Simulation summary

| compound | symmetry | system | method | volume [Å³ per atom] |
|---|---|---|---|---|
| SrTaH7 | P21/m | at 6 GPa | DFT (PBEsol) | 8.5 |
| Bi1 I6 K1 Mg1 | P312 | - | ωB97X | 43.8 |
| Bi1 Ge1 Li1 Se3 | P3m1 | P3m1 order with 50% unlike pairs | PET-MAD-S 1.6 (machine-learned potential) | 23.8 |
| ordered Cd0.4Hg0.6Se | R3m | - | DFT (PBEsol) | 28.7 |
| HfMo5 | Cmmm | - | HSE06 hybrid DFT | 16.2 |
| O16 Se1 Sr2 Te1 V4 | C2/m | - | DFT (PBEsol) | 15.1 |
| B4 Mn2 W1 | Immm | +4.5% biaxial strain in the (010) plane | DFT (PBEsol) | 8.9 |
| C4H12F4O2Te2Pb2 | P-1 | at 4.5 GPa | rVV10 | 10.3 |
| Pt6 Sb1 Zn1 | P4/mmm | -2.4% biaxial strain in the (001) plane | r2SCAN meta-GGA | 15.4 |
| Mo2 Nb1 Se8 W1 | Imm2 | - | r2SCAN+D3(BJ) | 20.8 |
| Au1 O2 Sb1 | R-3m | -3% biaxial strain in the (0001) plane | DFT (PBEsol) | 16.5 |
| Cu2 Se4 Sn1 Sr1 | I-42m | at 6 GPa | TPSSh | 22.0 |